Simulation summary

Task: estimate the r2SCAN + transition-state theory with r2SCAN vibrations result for Mo5Si3 [I4/mcm, #140] (0.2 atomic percent excess molybdenum) (remark: this method missed its lab check on diffusion in compounds; a lower path may exist).
Answer: Ea(Mo, ∥ c, 300 °C) for net transport, non-tracer 3.66 eV, log10 of the mass-transport (non-tracer) diffusion coefficient of Mo along the c axis in cm²/s at 100 °C -49.6, log10 of the mass-transport (non-tracer) diffusion coefficient of Mo along the c axis in cm²/s at 300 °C -32.3, log10 of the mass-transport (non-tracer) diffusion coefficient of Mo along the c axis in cm²/s at 400 °C -27.5, D0 of Mo for net transport (not tracer), ∥ c 0.7 cm²/s and activation volume for net-transport (non-tracer) diffusion of Mo along the c axis 0.60 atomic volumes